Formula & Case & Method & Highest force resisting the escape of Al from the surface [eV/Å] & Outward z-displacement of Al at max. force [Å] & Polar ejection angle θ as the Al clears the surface [°] & Lateral KE of the ejected Al as it comes clear [eV] & Substrate kinetic energy as the aluminum atom escapes from the surface [eV] & Largest displacement of any substrate atom when the aluminum atom breaks free of the surface [Å] \\
\hline
initially bare Al(111), then modified (added F: 29.0 per nm²) & recoil ejection of Al from the surface, kick along the outward normal to the Al atom, which has 6 Al-F and 3 Al-Al bonds to the surface and lies 0.98 Å below the highest atom, 0.83 nm² cell at 0 K, one trajectory after a recoil of 22.91 eV & r2SCAN molecular dynamics & 7.87 & 0.63 & 0 & 0.00 & 2.48 & 0.93 \\